{"compound": "clean m-HfO2(001)", "system": "F atom (in F5W; bonded to W; one of 2 alike) of reacted WF6 (split into F5OW (with O from the slab, on Hf) and F (on Hf)), surface coverage 0.95 nm⁻²", "method": "r2SCAN ΔSCF on r2SCAN+rVV10 geometries", "remark": "not checked against measurements; the surface is metastable, as it has a lower form; other products may be lower", "initial-state F 1s chemical shift referenced to W-bonded F in the free WF6 molecule [eV]": 0.17}
{"compound": "hydroxylated α-Al2O3(0001), with 15.3 bridging OH per nm²", "system": "F atom (bonded to W; accepting an H bond from O; one of 4 alike) of intact adsorbed WOF4, coverage 0.73 per nm²", "method": "r2SCAN ΔSCF on r2SCAN+rVV10 geometries", "remark": "not checked against measurements", "initial-state F 1s chemical shift referenced to W-bonded F in the free WOF4 molecule [eV]": -1.18}
{"compound": "amorphous SiO2 with 4.1 OH groups/nm²", "system": "F atom (in F5W; bonded to W; one of 5 alike) of reacted WF6 (split into F5W (on O) and F (on Si)), surface coverage 0.69 nm⁻²", "method": "r2SCAN ΔSCF on r2SCAN+rVV10 geometries", "remark": "not checked against measurements; one small patch, and a learned potential made the glass; the surface is metastable, as it has a lower form; other products may be lower", "initial-state F 1s chemical shift referenced to W-bonded F in the free WF6 molecule [eV]": -0.41}